HSE06 with spin-orbit coupling run on ZrTe₃Cl₆ (P2, no. 3) finished: Rashba parameter at the valence band maximum (HSE06) = 0.55 eV Å, HSE06 overall share of conduction-band-edge spins along a single axis = 70 %, difference between the minimum direct gap and the fundamental gap (HSE06+SOC) = 0.08 eV, overall single-axis fraction of the VBM spin texture (HSE06) = 80 %, valence-band-edge valley splitting calculated with HSE06 = 0.000 meV